* Zn5Se3STe (#8), biaxially strained by -1% in the (001) plane: DFT (PBEsol) (remark: doubtful) average high-frequency dielectric constant 7.572, orientationally averaged refractive index in the long-wavelength limit 2.752
* Mg2Cd3S3Se2 (R3m): DFT (PBEsol) (remark: doubtful) average high-frequency dielectric constant 5.884, orientationally averaged refractive index in the long-wavelength limit 2.426
* ZnAlAsO (#29): r2SCAN meta-GGA (remark: doubtful) average high-frequency dielectric constant 7.425, orientationally averaged refractive index in the long-wavelength limit 2.725
* Ca2AgInTe4 (I-42m): DFT (PBEsol) (remark: doubtful) average high-frequency dielectric constant 6.869, orientationally averaged refractive index in the long-wavelength limit 2.621